DFT results

We ran r2SCAN on famatinite-type In3GaAs4 in I-42m and found that its lattice constant a is 6.000 Å and its unit cell dimension c is 11.98 Å.
We ran TM on a Pd atom occupying an Ag lattice site (PdAg) in Ag1 Ba3 Sr1 in Pm-3m (14.3% Pd-doped) and found that its electronic density of states near the Fermi level (within about 0.4 eV) is 1.284 states/eV per atom.